DFT results

magnesium lead sulfide (Mg2PbS3) [P-3m1, No. 164], (11-20) surface plane, 3.8-Å-thick slab by r2SCAN+D3(BJ) => electron affinity (EA) 2.81 eV
(110) intermetallic NaBaHgBi surface [F-43m, No. 216], 8.5-Å-thick slab by PBEsol => electron affinity (EA) 3.05 eV